Formula & Symmetry & Case & Method & Remark & Result \\
\hline
Sr$_2$Ge & #225 & uniaxial strain ε = -1% along [111] & DFT (LDA) & - & strain energy per atom 0.515 meV/atom; applied uniaxial stress (σ > 0 for tension) -0.378 GPa \\
ordered InAl$_{0.5}$Ga$_{0.5}$BN$_3$ & #1 & - & DFT-PBEsol & - & V/N 11.1 A^3/atom \\
CaZr$_2$Pt$_3$ & #123 & - & OFR2 & doubtful: it includes the strain energy of another functional's geometry & formation energy -0.98 eV atom⁻¹ \\
Ag$_3$AuTeSe & #146 & (0001) plane strained biaxially by +1.6% & revTPSS & - & V/N 23.7 A^3/atom \\
Ge$_2$PtS$_6$ & #12 & - & OFR2 & doubtful: it includes the strain energy of another functional's geometry & formation energy -0.39 eV atom⁻¹ \\
BeAg2GeS4 & I-4 & - & DFT (LDA) & doubtful: it includes the strain energy of another functional's geometry & formation energy -0.50 eV atom⁻¹ \\
RbNaZrF$_6$ & #149 & - & PET-MAD-S 1.6 (machine-learned potential) & - & lowest ω$_{opt}$(Γ) (< 0 if imaginary) 66.59 1/cm \\
Rb$_2$GaH$_5$ & #107 & using the Rb$_2$AuH$_5$ cell parameters & HISS & - & computed energy gap 2.43 eV \\
Pd2Ga2Ge & P-3m1 & - & DFT-HSE06 & - & formation energy -0.53 eV atom⁻¹ \\
NiCu$_3$In$_2$ & #164 & biaxially strained by +2.4% in the (10$\bar{1}$0) plane, cell otherwise fixed & LDA (VWN) & - & average DOS within approximately ±0.2 eV of the Fermi level 0.312 states/eV per atom \\
MgLaCo$_2$P$_2$ & #164 & - & DFT-PBEsol & - & lowest ω$_{opt}$(Γ) (< 0 if imaginary) 111.3 1/cm \\
MnZnSn & P4/nmm & - & DFT-HSE06 & not the ground state & V/N 19.6 A^3/atom \\
CaMgZn$_2$Al & #119 & (001) plane strained biaxially by +1.5% & DFT-PBEsol & doubtful & strain energy per atom 2.184 meV/atom \\
Mg$_3$Hf$_4$Zr$_2$ & #2 & at 4 gigapascals & r2SCAN+SOC & - & average DOS within approximately ±0.2 eV of the Fermi level 0.501 states/eV per atom \\
monoclinic LuOF & - & - & DFT-r2SCAN & - & ρ$_{calc}$ 8.737 g/cc; average nearest-neighbour interatomic distance 2.199 angstrom; unit cell dimension a 5.471 angstrom; unit-cell edge length b 5.394 angstrom; lattice constant c 5.490 angstrom; conventional unit-cell parameter β 99.86 deg \\
Ga5As4Sb & Imm2 & - & DFT-HSE06 & - & computed energy gap 0.91 eV \\
Zn$_3$SO$_2$ & #6 & - & DFT-PBEsol & - & formation energy -1.16 eV atom⁻¹ \\
Ru$_2$AuGa$_4$ & #139 & - & BEEF-vdW & - & formation energy -0.13 eV atom⁻¹ \\
CdZn$_2$Te$_3$ & #156 & - & PET-OMat-S (machine-learned potential) & - & lowest ω$_{opt}$(Γ) (< 0 if imaginary) 30.86 1/cm \\
Ag$_3$GeS$_4$ & #121 & - & MACE-MPA-0 (machine-learned potential) & - & lowest ω$_{opt}$(Γ) (< 0 if imaginary) 40.13 1/cm \\
Ti$_3$Zn$_2$Al & #123 & - & DFT-r2SCAN & - & average DOS within approximately ±0.2 eV of the Fermi level 0.918 states/eV per atom \\
GaCl$_2$I & #2 & at 0.5 gigapascals & rVV10 & - & lowest ω$_{opt}$(Γ) (< 0 if imaginary) 37.08 1/cm \\
Ag2NiSn & P4/mmm & - & DFT-HSE06 & - & computed energy gap 0.00 eV \\
ZrAgCu & #107 & - & SevenNet-l3i5 (machine-learned potential) & - & formation energy -0.07 eV atom⁻¹ \\
MnGeO$_3$ & #51 & - & DFT-HSE06 & not the ground state & net magnetic moment μ 1.00 μB/atom \\
barium titanium nitride (BaTiN2) & P4/nmm, no. 129 & lattice fixed to that of BaHfN2 & DFT-HSE06 & - & computed energy gap 1.79 eV \\
Ag$_2$Sn$_3$ & #164 & - & rev-vdW-DF2 & - & average DOS within approximately ±0.2 eV of the Fermi level 0.458 states/eV per atom; stiffness matrix element C11 46.15 GPa; stiffness matrix element C12 54.53 GPa; stiffness matrix element C13 46.30 GPa; stiffness matrix element C33 53.94 GPa; stiffness matrix element C44 2.44 GPa \\
MgYAlSn2 & P3m1 & on the lattice of MgYAlGe2 & DFT-r2SCAN & without LO-TO splitting & ω$_{max}$(Γ) 327 1/cm \\
TiRh$_5$ & #65 & - & DFT-HSE06 & - & V/N 13.7 A^3/atom \\
Rb2HgGeSe4 & I-42m & - & DFT-PBEsol & - & hole effective mass m$_h$* harmonically averaged over directions 0.627 mₑ; shear modulus (VRH average) 9.92 GPa; isotropic Young's modulus in the Voigt–Reuss–Hill (VRH) scheme 25.83 GPa; stiffness matrix element C11 36.59 GPa; stiffness matrix element C12 12.40 GPa \\
Sb2O2Se & I4/mmm & - & DFT-HSE06 & doubtful: it includes the strain energy of another functional's geometry & formation energy -0.81 eV atom⁻¹ \\
Fe$_3$Cu & #194 & - & DFT-r2SCAN & - & ρ$_{calc}$ 8.033 g/cc; average nearest-neighbour interatomic distance 2.535 angstrom; unit cell dimension a 5.096 angstrom; lattice constant c 4.248 angstrom; average nearest-neighbor distance at the 12-coordinate Cu site 2.569 angstrom \\